Formula; Symmetry; Case; Method; Remark; Result
ordered Ta₀.₅Nb₀.₅N; Pmma; -1% uniaxial strain along [010]; PET-OMat-S (machine-learned potential); -; "elastic strain energy 1.547 meV atom⁻¹; uniaxial tensile stress (negative in compression) -4.549 GPa"
Bi₅AsSe₃Te₃; P3m1; +3% biaxial strain in the (0001) plane, other dimensions held; PBE+D3(BJ); -; "elastic strain energy 16.07 meV atom⁻¹; mean in-plane normal stress in the tension-positive convention 2.829 GPa"
Ga3AlAs3Sb; P3m1; +1.2% biaxial strain in the (10-10) plane; GFN1-xTB (tight binding); -; "elastic strain energy 2.283 meV atom⁻¹; mean in-plane normal stress in the tension-positive convention 1.252 GPa"
PtNiSi; F-43m; +3% biaxial strain in the (110) plane; SevenNet-0 (machine-learned potential); -; "elastic strain energy 8.841 meV atom⁻¹; mean in-plane normal stress in the tension-positive convention 2.862 GPa"
27R-SiC; -; +4.5% uniaxial strain along [0001], other dimensions held; MEAM (force field); -; "elastic strain energy 32.34 meV atom⁻¹; uniaxial tensile stress (negative in compression) 20.80 GPa"
In6N2As3Sb; P3m1; -3% uniaxial strain along [11-20], other dimensions held; PET-OMat-S (machine-learned potential); -; "elastic strain energy 5.656 meV atom⁻¹; uniaxial tensile stress (negative in compression) -2.364 GPa"
YNbO₄; P2/c; -1.5% biaxial strain in the (010) plane; DFT-PBE; -; "elastic strain energy 5.783 meV atom⁻¹; mean in-plane normal stress in the tension-positive convention -4.922 GPa"
Ti₅Mo₂C₃N₄; Cm; -1.5% biaxial strain in the (001) plane; MACE-MPA-0 (machine-learned potential); -; "elastic strain energy 9.048 meV atom⁻¹; mean in-plane normal stress in the tension-positive convention -10.03 GPa"
orthorhombic perovskite BaTiO₃; -; -0.8% biaxial strain in the (001) plane; DFT-PBEsol; -; "elastic strain energy 2.048 meV atom⁻¹; mean in-plane normal stress in the tension-positive convention -2.964 GPa"
MgZnO2; R3m; +0.8% biaxial strain in the (0001) plane; rigid-ion Morse (force field); -; "elastic strain energy 1.096 meV atom⁻¹; mean in-plane normal stress in the tension-positive convention 1.834 GPa"
baddeleyite-type TaNO; -; -2.4% uniaxial strain along [001]; DFT-r2SCAN; -; "elastic strain energy 8.463 meV atom⁻¹; uniaxial tensile stress (negative in compression) -10.13 GPa"
ordered W₀.₁₂₅Mo₀.₈₇₅N; P3m1; +1% biaxial strain in the (0001) plane, other dimensions held; MACE-MPA-0 (machine-learned potential); -; "elastic strain energy 4.351 meV atom⁻¹; mean in-plane normal stress in the tension-positive convention 6.814 GPa"
wurtzite ZnS; P6₃mc; +1% uniaxial strain along [0001], other dimensions held; PET-OMAD-S (machine-learned potential); -; "elastic strain energy 0.850 meV atom⁻¹; uniaxial tensile stress (negative in compression) 1.420 GPa"
NaMgNdHg; F-43m; -2% uniaxial strain along [001]; SevenNet-l3i5 (machine-learned potential); not the ground state; "elastic strain energy 0.062 meV atom⁻¹; uniaxial tensile stress (negative in compression) -0.049 GPa"
ordered Sn₀.₅Ge₀.₂₅Si₀.₂₅; P-4m2; +1% uniaxial strain along [110], other dimensions held; PET-OMAD-S (machine-learned potential); -; "elastic strain energy 0.674 meV atom⁻¹; uniaxial tensile stress (negative in compression) 0.788 GPa"
Pd2Au2In3Sn; Amm2; +1.2% uniaxial strain along [001]; DFT (LDA); doubtful; elastic strain energy 0.500 meV atom⁻¹